Calculated properties

crystal  symmetry  functional  longest distance from Cu to its first shell of neighbours [Å]
Ba2CuO3  Immm  r²SCAN  2.058